{"formula": "Rb5YO4", "sg": "Pmmn", "xc": "r2SCAN meta-GGA", "r²SCAN energy gap without spin-orbit interaction [eV]": 2.25}
{"formula": "BaCa6O(PO4)4", "sg": "R-3m", "xc": "r2SCAN meta-GGA", "r²SCAN energy gap without spin-orbit interaction [eV]": 4.99}
{"formula": "Li2PbBeO4", "sg": "I-4", "xc": "r2SCAN meta-GGA", "r²SCAN energy gap without spin-orbit interaction [eV]": 2.06}
{"formula": "BiAlS3", "sg": "Ama2", "xc": "r2SCAN meta-GGA", "r²SCAN energy gap without spin-orbit interaction [eV]": 2.29}